r²SCAN gives (B, Y) co-doped layered hexagonal AlN with 8.33% B and 8.33% Y on the cation sites, layers held flat (fully relaxed, single Al<sub>40</sub>B<sub>4</sub>Y<sub>4</sub>N<sub>48</sub> SQS) (remark: the same calculation in HSE06 missed its lab check) a calculated electronic band gap (counting any defect levels) of 3.1 eV.
r²SCAN gives tetragonal (P42/nmc) ZrO<sub>2</sub> co-doped with 6.25 at.% Mg and 6.25 at.% Mo (cation basis) (fully relaxed, single Zr<sub>28</sub>Mg<sub>2</sub>Mo<sub>2</sub>O<sub>64</sub> SQS) (remark: not checked against measurements) a calculated electronic band gap (counting any defect levels) of 2.6 eV.
r²SCAN gives antipolar orthorhombic (Pbca) HfO2 with Mg on 6.25% of the cation sites and compensating vacancies on 3.12% of the O sites (clamped to the polar phase's (111) plane at +2% biaxial strain, in its own lowest orientation, one quasi-random Hf30Mg2O62 cell) (remark: not checked against measurements) a calculated electronic band gap (counting any defect levels) of 4.5 eV.
r²SCAN gives Mg,W co-doped antipolar orthorhombic Pbca HfO<sub>2</sub> with 3.12% Mg and 3.12% W on the cation sites (fully relaxed, single Hf<sub>30</sub>MgWO<sub>64</sub> SQS) (remark: not checked against measurements) a calculated electronic band gap (counting any defect levels) of 2.9 eV.
HSE06 on r²SCAN+rVV10 geometries gives SnS-type SnGeTe<sub>2</sub> monolayer, GeTe side up and SnTe side down (relaxed from a polar initial structure) (remark: not checked against measurements) a calculated electronic band gap of 1.2 eV.
HSE06 on r²SCAN+rVV10 geometries predicts that AlN (wurtzite), Zn content 8.33% and Hf content 8.33% of cation sites ((0001) film, 0% biaxial strain, one Al<sub>40</sub>Zn<sub>4</sub>Hf<sub>4</sub>N<sub>48</sub> SQS) (remark: this method missed its lab check) has a calculated electronic band gap (counting any defect levels) of 3.7 eV.
r²SCAN+rVV10 gives tetragonal (P42/nmc) ZrO<sub>2</sub> co-doped with 6.25 at.% Ge and 6.25 at.% Ti (cation basis) (fully relaxed, single Zr<sub>28</sub>Ge<sub>2</sub>Ti<sub>2</sub>O<sub>64</sub> SQS) (remark: not checked against measurements) a calculated electronic band gap (counting any defect levels) of 3.4 eV.
PBEsol gives (In, Y) co-doped layered hexagonal AlN with 12.5% In and 12.5% Y on the cation sites, layers held flat (fully relaxed, single Al<sub>36</sub>In<sub>6</sub>Y<sub>6</sub>N<sub>48</sub> SQS) (remark: the same calculation in HSE06 missed its lab check) a calculated electronic band gap (counting any defect levels) of 1.9 eV.
HSE06 on r²SCAN+rVV10 geometries predicts that a bilayer of GaSe-type GaInSe2 (Se-In-Ga-Se from the bottom) on ZrSe2 in AbC BccB stacking (site letters run upward, cations lowercase and anions uppercase, layers constrained to equal in-plane lattice constants) (remark: not checked against measurements) has a calculated electronic band gap of 1.3 eV.
HSE06 on r²SCAN+rVV10 geometries predicts that La- and Mo-codoped o-Hf<sub>0.5</sub>Zr<sub>0.5</sub>O<sub>2</sub> (Pca2₁), La at 12.5% and Mo at 6.25% of the cation sublattice (stress-free, single Hf<sub>13</sub>Zr<sub>13</sub>La<sub>4</sub>Mo<sub>2</sub>O<sub>64</sub> special quasirandom structure, collective polarization reversal through the nonpolar tetragonal intermediate) has a calculated electronic band gap (at the transition state) of 3.3 eV.
HSE06 on r²SCAN+rVV10 geometries predicts that Mg- and Mo-codoped o-HfO<sub>2</sub> (Pca2₁), Mg at 3.12% and Mo at 3.12% of the cation sublattice (stress-free, single Hf<sub>30</sub>MgMoO<sub>64</sub> special quasirandom structure, collective polarization reversal through the nonpolar tetragonal intermediate) has a calculated electronic band gap (at the transition state) of 3.5 eV.
HSE06 on r²SCAN+rVV10 geometries predicts that Gd-substituted Pbca HfO<sub>2</sub> (antipolar orthorhombic), Gd/(all cations) = 6.25%, compensating O vacancy site fraction = 1.56% (epitaxial constraint: polar phase (111), biaxial strain -1%, orientation of lowest energy for this phase, 1 SQS, Hf<sub>30</sub>Gd<sub>2</sub>O<sub>63</sub>) (remark: not checked against measurements; 4f levels left out) has a calculated electronic band gap (counting any defect levels) of 5.6 eV.